Calculated properties

Formula; Space group; Case; measured; Method; Result
CsAgMgTe2; No. 119; +3% uniaxial strain along [100]; -; r2SCAN; "wavenumber of the lowest-lying optical phonon at the Brillouin zone centre (negative if imaginary) 40.66 cm^-1; relative permittivity εr (electronic contribution, averaged over directions) 5.351; direction-averaged n(0) 2.313"
SrInB2O6; No. 148; -; -; r2SCAN; wavenumber of the lowest-lying optical phonon at the Brillouin zone centre (negative if imaginary) 112.6 cm^-1
Zn4S2SeTe; No. 38; -; -; r2SCAN; wavenumber of the lowest-lying optical phonon at the Brillouin zone centre (negative if imaginary) 50.38 cm^-1
CdZn4S2Te3; No. 160; +1.6% biaxial strain in the (10-10) plane, other dimensions held; -; PBEsol; wavenumber of the lowest-lying optical phonon at the Brillouin zone centre (negative if imaginary) 28.89 cm^-1
InAl4P4Sb; No. 160; -; -; r2SCAN; wavenumber of the lowest-lying optical phonon at the Brillouin zone centre (negative if imaginary) 43.09 cm^-1
Cu5Si; P-62m; -; -; r2SCAN; wavenumber of the lowest-lying optical phonon at the Brillouin zone centre (negative if imaginary) 121.3 cm^-1
SnPbGe3Si3; Pm; -2% biaxial strain in the (001) plane; -; r2SCAN; wavenumber of the lowest-lying optical phonon at the Brillouin zone centre (negative if imaginary) 41.49 cm^-1
Sc2SbSe; P4/mmm; -; -; PBEsol; "wavenumber of the lowest-lying optical phonon at the Brillouin zone centre (negative if imaginary) 63.71 cm^-1; phonon resistivity ρph perpendicular to c at T = 300 K 35.37 μΩ cm; e-ph resistivity at 300 K (I ∥ c) 28.20 μΩ cm; λ 0.406; electron MFP at 300 K 5.440 nm"
CaMg2Ga2N4; Cm; on the lattice of CaMg2Al2N4; -; r2SCAN; "wavenumber of the lowest-lying optical phonon at the Brillouin zone centre (negative if imaginary) 112.1 cm^-1; relative permittivity εr (electronic contribution, averaged over directions) 5.347; direction-averaged n(0) 2.312"
Ti2Pt2GeSi; R3m; -3% biaxial strain in the (0001) plane, other dimensions held; -; PBEsol; wavenumber of the lowest-lying optical phonon at the Brillouin zone centre (negative if imaginary) 63.70 cm^-1
Hf2SnS3Se3; No. 156; -; -; rVV10; wavenumber of the lowest-lying optical phonon at the Brillouin zone centre (negative if imaginary) 18.73 cm^-1
Nb3WMo4; No. 123; -; -; HSE06; wavenumber of the lowest-lying optical phonon at the Brillouin zone centre (negative if imaginary) 59.77 cm^-1
MgTiRhAl; No. 216; -; -; PET-OMat-S+D3(BJ) (machine-learned potential); "wavenumber of the lowest-lying optical phonon at the Brillouin zone centre (negative if imaginary) 191.7 cm^-1; mean phonon thermal conductivity κph at a temperature of 300 K 13.64 W/m·K; isotopically pure lattice thermal conductivity κ_pure at 300 K, averaged over x, y and z 13.87 W/m·K"
bixbyite alumina; -; -; "Al2O3 (corundum, R-3c): size of the birefringence = 0.008 (ruby and sapphire varieties); Al2O3 (phase not stated): refractive index = 1.76 (at 500 nm, bulk); Al2O3 (sapphire, R-3c): electronic permittivity = 3.071 (single crystal, extrapolated from visible refractive index, refractive index dispersion)"; PBEsol; "wavenumber of the lowest-lying optical phonon at the Brillouin zone centre (negative if imaginary) 241.9 cm^-1; relative permittivity εr (electronic contribution, averaged over directions) 3.262; direction-averaged n(0) 1.806; birefringence Δn (ne − no) 0.000"
Rh5Cu; No. 123; at 8 GPa; -; PET-OMat-S (machine-learned potential); wavenumber of the lowest-lying optical phonon at the Brillouin zone centre (negative if imaginary) 95.75 cm^-1
CsBrF; I4/mmm; -; -; r2SCAN; wavenumber of the lowest-lying optical phonon at the Brillouin zone centre (negative if imaginary) 31.58 cm^-1